Computed values

a bilayer of GaSe-type GaInSe2 (Se-Ga-In-Se from the bottom) on ZrSe2 in AbC CbbC stacking, sites lettered from the bottom, anions in capitals, strained to a common lattice / HSE06-D3(BJ) on r2SCAN+rVV10 geometries (remark: not checked against measurements) / electrostatic potential of the top vacuum region relative to the bottom one -185.3 mV